Simulation summary

| Formula | Symmetry | Case | Functional | Remark | Result | experiment |
|---|---|---|---|---|---|---|
| YScGaN3 | Imm2, #44 | - | GGA-PBE | - | hole effective mass (harmonic mean over directions) 0.549 mₑ | - |
| Ge3Si3N8 | R3, #146 | [0001] axis strained uniaxially by +0.5% | GGA-PBE | doubtful | hole effective mass (harmonic mean over directions) 1.380 mₑ | - |
| CaH2GeO4 | I-42d, #122 | at 6 GPa | mBJ | - | hole effective mass (harmonic mean over directions) 3.550 mₑ | - |
| InGaSTe | Pmn21, #31 | - | GGA-PBEsol | - | hole effective mass (harmonic mean over directions) 0.373 mₑ | - |
| MgCaO2 | R-3m, #166 | +2% equibiaxial strain in (11-20), other strain components zero | GGA-PBE | - | hole effective mass (harmonic mean over directions) 0.939 mₑ; strain energy per atom 8.661 meV atom⁻¹; average of the two in-plane principal stresses (tension taken as positive) 5.491 GPa | - |
| melilite-type Ba2CdGe2O7 | - | - | GGA-PBEsol | - | hole effective mass (harmonic mean over directions) 2.768 mₑ | - |
| HfSn3S6Se2 | Cm | - | GGA-PBEsol | - | hole effective mass (harmonic mean over directions) 0.741 mₑ | - |
| Si3GeO8 | Pmmm | +1% uniaxial strain along [100] | GLLB-SC | - | hole effective mass (harmonic mean over directions) 1.609 mₑ | - |
| MgSeO | R3, #146 | - | r²SCAN | - | hole effective mass (harmonic mean over directions) 1.168 mₑ | - |
| GeSiO4 | P-3m1, #164 | at 2 GPa | GGA-PBE | doubtful | hole effective mass (harmonic mean over directions) 1.931 mₑ | - |
| Hf3ZrO8 | P-1 | - | revTPSS | doubtful | hole effective mass (harmonic mean over directions) 1.229 mₑ | - |
| In2Ga2SSe3 | - | 2D sheet, +1.5% equibiaxial in-plane strain | GGA-PBEsol | doubtful | hole effective mass (harmonic mean over directions) 2.494 mₑ | - |
| rock-salt RbI | Fm-3m | - | RPBE | - | hole effective mass (harmonic mean over directions) 1.473 mₑ | - |
| TiSiO4 (titanium orthosilicate) | C2, #5 | - | GGA-PBEsol | doubtful | hole effective mass (harmonic mean over directions) 1.691 mₑ | - |
| BiScO3 (bismuth scandate) | R3c, #161 | (0001) in-plane biaxial strain of -1.5% | LDA+SOC | doubtful | hole effective mass (harmonic mean over directions) 1.672 mₑ | - |
| LiPSe2 | Cc, #9 | - | r²SCAN | - | hole effective mass (harmonic mean over directions) 0.574 mₑ | - |
| Ga4TeSe3 | P3m1, #156 | [1-100] axis strained uniaxially by +0.75% | PBE+D3(BJ) | - | hole effective mass (harmonic mean over directions) 0.137 mₑ; strain energy per atom 0.307 meV atom⁻¹; uniaxial stress (tension positive) 0.579 GPa | - |
| wurtzite gallium nitride | P63mc, #186 | (0001) in-plane biaxial strain of +2% | r²SCAN | - | hole effective mass (harmonic mean over directions) 0.391 mₑ; strain energy per atom 12.23 meV atom⁻¹; average of the two in-plane principal stresses (tension taken as positive) 8.335 GPa | unstrained GaN (hexagonal, P63mc): hole mass 0.6 m_e (298 K) |
| Th2N2BrCl | P21/m, #11 | - | r²SCAN | doubtful | hole effective mass (harmonic mean over directions) 1.153 mₑ | - |
| tetragonal perovskite LaLiTi2O6 | - | - | r²SCAN+D3(BJ) | doubtful | hole effective mass (harmonic mean over directions) 1.220 mₑ | - |
| Zn2InAl3O8 | Cm, #8 | [100] axis strained uniaxially by +1% | PBEsol+D3(BJ) | doubtful | hole effective mass (harmonic mean over directions) 2.160 mₑ | - |
| CdSn3O4 | P4mm, #99 | - | rev-vdW-DF2 | - | hole effective mass (harmonic mean over directions) 0.952 mₑ | - |
| SiGe | Pm | - | PW91 | - | hole effective mass (harmonic mean over directions) 0.139 mₑ | - |
| SnZnS2 | P-6m2, #187 | - | rev-vdW-DF2 | - | hole effective mass (harmonic mean over directions) 1.234 mₑ | - |